First-principles data

## amorphous SiO2 slab with an areal density of 4.1 OH per nm², etch step (*O)2SiF(OH) + HF(g) + HF(g) → (*O)SiF2(OH) + *OH + HF(g) (HF breaking the Si-O back bond, with a second HF as the proton's relay), initial first coordination shell of one Si: F at 1.59 Å and O at 1.59, 1.61, 1.63 Å, in-plane cell area 1.45 nm²
r2SCAN+rVV10 results
remark: this method missed its lab check on barriers; a better way to the gas may need less; one patch of a glass that a learned potential made; one site of one small amorphous model; the reference surface relaxed to a lower form; the surface is metastable, as it has a lower form
overall barrier (largest rise from any state to a later one, desorption included): 0.91 eV

## Cl-terminated Si(100)-(2×1) (one Cl per dimer atom), etch step (*Si)2(*SiCl)Si• + XeF2(g) → (*Si)2(*SiCl)SiF + XeF(g) (the dangling bond taking F from XeF2), computational cell spanning 1.18 nm² in the surface plane
rev-vdW-DF2//r2SCAN+rVV10 results
remark: r2SCAN+rVV10 missed its lab check on barriers; no saddle was found; semilocal DFT tends to lower or remove radicals' barriers
overall barrier (largest rise from any state to a later one, desorption included): 0.18 eV